DFT results

Pr3Ni6Ga2 [Im-3m]; DFT-r2SCAN; Ga 4p electron count per atom (filled states): 2.4; centroid of the occupied Ga 4p PDOS (E_F = 0): -2.98 eV
Zr8NiCu3 [P4/mmm]; DFT-r2SCAN; Zr 4d electron count per atom (filled states): 3.2; centroid of the occupied Zr 4d PDOS (E_F = 0): -1.70 eV; Ni 3d electron count per atom (filled states): 8.8; centroid of the occupied Ni 3d PDOS (E_F = 0): -2.14 eV; Cu 3d electron count per atom (filled states): 9.7; centroid of the occupied Cu 3d PDOS (E_F = 0): -3.44 eV